Calculated properties

gallium aluminum arsenide Ga7AlAs8 in #216, Co substitutional on Ga, ordered alloy, lattice site 4a, coordination shell As ×4 at avg. 2.46 Å, best-case growth for forming this defect, Δμ(Co) = -0.17 eV, Δμ(Ga) = -0.56 eV w.r.t. the pure elements; r2SCAN with HSE06 band edges (remark: not checked against measurements); E_f(q = 0, EF = E_VBM) 1.42 eV; E_f(q = -1, EF = E_VBM) 1.64 eV; E_f(q = -2, EF = E_VBM) 3.31 eV; formation energy (EF = Eg/2) 0.90 eV
Ge, Sn–N complex (Sn_Ge–N_Ge), at the measured lattice, charge 0, C3v symmetry, local vibrational mode: the 2nd highest of 2, 2-fold degenerate; DFT (r2SCAN); harmonic ¹⁴N → ¹⁵N isotope shift for the defect N atom -10.7 cm⁻¹
In-Ga-Zn oxide (amorphous, 2:1:2 metal atomic ratio), no defects introduced; LAK on r2SCAN geometries (remark: such values missed their lab check; a learned potential made the glass); mean size of the quadrupole coupling C_Q of ⁶⁷Zn, highest of 7 quenched samples 24.4 MHz; 1σ dispersion of the mean absolute C_Q(⁶⁷Zn) over 7 quenched samples 1.9 MHz; mean size of the quadrupole coupling C_Q of ⁷¹Ga, mean over 7 quenched samples 16.5 MHz; average magnitude of the ⁷¹Ga quadrupole coupling constant C_Q, minimum of 7 quenched samples 15.6 MHz; average magnitude of the ⁷¹Ga quadrupole coupling constant C_Q, maximum of 7 quenched samples 18.5 MHz; 1σ scatter of the mean absolute C_Q = e²qQ/h of ⁷¹Ga over 7 quenched samples 1.0 MHz
the product complex of the gas-phase protolysis Ir(cod)Cp + HI → Ir(cod)I + CpH, singlet; cod: 1,5-cyclooctadiene; ωB97X-D3(BJ); ΔS with respect to the free reactants at 298 K and 1 bar -165.6 J/(mol K); Hirshfeld group charge Q of the atoms originating from the first reactant 0.22 e